[r2SCAN] Y4CoCuPd [No. 10]: formation enthalpy = -0.3 eV per atom
[r2SCAN] In2Ga5As5Sb2 [R3m]: formation enthalpy = -0.3 eV per atom
[PBEsol] Ni5Co2Pt4 [Cm]: formation enthalpy = 0.0 eV per atom
[TM] BeHgPbSe4 [No. 40] (remark: doubtful: it includes the strain energy of another functional's geometry): formation enthalpy = -0.2 eV per atom
[vdW-DF] Zr2WSi2 [P4/mbm]: formation enthalpy = -0.6 eV per atom
[HSE06] MnCo2Ga3 [No. 123] (remark: doubtful): formation enthalpy = -0.1 eV per atom
[PET-OMat-S (machine-learned potential)] MnPt7 [No. 65]: formation enthalpy = -0.2 eV per atom
[optB86b-vdW] Nb4Ga3Al [Pmm2] (remark: doubtful: it includes the strain energy of another functional's geometry): formation enthalpy = -0.3 eV per atom